First-principles data

* BaLaCu2Ge2 in P4mm: PBEsol (remark: without LO-TO splitting) highest optical phonon frequency at Γ 200 cm-1
* beta-WB in No. 63: r2SCAN density 15.58 g/cm3, average nearest-neighbour interatomic distance 2.095 Å, cell parameter a 3.164 Å, unit cell dimension b 8.462 Å, lattice parameter c 3.100 Å, mean W-site bond distance (CN = 7) 2.356 Å [expt.: density = 16 g/cm³ (β), a = 3.19 Å (oC8, on the paper's own axes)]
* tetragonal Sn2Zn4Cd5Mg in No. 139: HISS volume 20.6 Å³/atom
* monoclinic Pd5Ge in No. 12, in the unit cell of Ni5Ge: r2SCAN lowest ω_opt(Γ) (< 0 if imaginary) 157.7 cm-1
* monoclinic SnCu2MgSe3Te in No. 8: PBEsol VRH shear modulus G 19.55 GPa, isotropic Young's modulus in the Voigt–Reuss–Hill (VRH) scheme 52.64 GPa, ν (Hill average) 0.346, polycrystalline longitudinal sound velocity 3.968 km s⁻¹, speed of sound (shear waves, polycrystal) 1.924 km s⁻¹, Debye temperature derived from elastic moduli 220.3 K
* hexagonal GaNiSc in No. 194: PET-OMat-S (machine-learned potential) volume 15.8 Å³/atom
* B2 CsI, at 2 GPa: r2SCAN0 calculated direct gap E_g,dir 6.024 eV [expt.: CsI (Pm-3m) at ambient pressure: band gap = 6.4 eV (host lattice of activated phosphor)]
* triclinic SnKSe3 in No. 2: PBEsol conduction-band effective mass 0.47 m_e
* tetragonal Ga2Ag2La in No. 139: rev-vdW-DF2 lowest ω_opt(Γ) (< 0 if imaginary) 58.24 cm-1
* cubic ZnHgYLa in No. 216: HSE06 lowest ω_opt(Γ) (< 0 if imaginary) 65.20 cm-1
* trigonal Al5InAsSb5 in No. 156: B1WC calculated energy band gap 1.32 eV
* monoclinic Ni2MgO3 in No. 12: PBEsol volume 8.9 Å³/atom
* rhombohedral Bi2HfBa in No. 166, +2% biaxial strain parallel to (0001): PBEsol volume 33.4 Å³/atom
* triclinic AuIn2ScO6 in No. 2: SCAN+rVV10 volume 12.0 Å³/atom
* Sc3RhZn2 in P4/mmm: PET-OMat-S (machine-learned potential) lowest ω_opt(Γ) (< 0 if imaginary) 97.41 cm-1
* Ga3AlBi3N in Pmm2: PET-OMat-S (machine-learned potential) (remark: without LO-TO splitting) highest optical phonon frequency at Γ 655 cm-1
* monoclinic CuAuCs4As2 in No. 12, uniaxial [100] strain of -1.5%: r2SCAN+rVV10 strain energy 0.496 meV/atom, uniaxial stress σ (positive in tension) -0.308 GPa
* orthorhombic SnCl3Br in No. 31, at 1.5 GPa: r2SCAN+D3(BJ) volume 28.7 Å³/atom
* HfTa3C4 in Pm-3m: PBEsol (remark: without LO-TO splitting) highest optical phonon frequency at Γ 665 cm-1
* Ba4Hf3PbO12 in P4/mmm: r2SCAN-L volume 14.8 Å³/atom
* monoclinic Cu2Mo in No. 15: AM05 (remark: doubtful: it includes the strain energy of another functional's geometry) formation enthalpy 0.30 eV per atom
* hexagonal AlCuNiZr in No. 186: r2SCAN mean density of states in a window of roughly ±0.2 eV centred on E_F 0.558 states/eV per atom
* monoclinic InK2Br5 in No. 5: rMS-RPBEl harmonic mean of the directional hole effective masses 4.986 m_e
* cubic InY2Mg in No. 225, in the unit cell of MgSc2In: SCAN calculated energy band gap 0.00 eV
* trigonal Zn5HgMg2S8 in No. 156: PBEsol Debye temperature derived from elastic moduli 297.6 K
* Ta2CrMn3 in R-3m: PBEsol+DMFT maximum dynamically screened moment of a d shell in the paramagnetic state 0.667 μB, instantaneous d-shell moment (maximum over sites) 2.077 μB, quasi-particle mass in units of the bare band mass 1.511
* trigonal Zn2CaSrSi2 in No. 164: PBEsol mean density of states in a window of roughly ±0.2 eV centred on E_F 0.245 states/eV per atom, VRH shear modulus G 43.95 GPa, isotropic Young's modulus in the Voigt–Reuss–Hill (VRH) scheme 104.9 GPa, single-crystal elastic constant C11 150.1 GPa, single-crystal elastic constant C12 26.54 GPa, single-crystal elastic constant C13 33.16 GPa
* B2 AlRu: PBEsol+DMFT maximum dynamically screened moment of a d shell in the paramagnetic state 0.144 μB, instantaneous d-shell moment (maximum over sites) 1.410 μB, quasi-particle mass in units of the bare band mass 1.204
* monoclinic BaO4 in No. 15: OFR2 formation enthalpy -1.18 eV per atom
* trigonal Zn2HgCd5S8 in No. 156: PBEsol harmonic mean of the directional hole effective masses 0.351 m_e, VRH shear modulus G 19.11 GPa, isotropic Young's modulus in the Voigt–Reuss–Hill (VRH) scheme 52.12 GPa, single-crystal elastic constant C11 86.93 GPa, single-crystal elastic constant C12 50.79 GPa
* rhombohedral CsCO3 in No. 167: LDA (remark: doubtful: it includes the strain energy of another functional's geometry) formation enthalpy -1.55 eV per atom
* rhombohedral Ba2AsCl in No. 166: PBEsol (remark: doubtful) mean clamped-ion dielectric constant 6.363, n_avg (long-wavelength limit, mean over directions) 2.522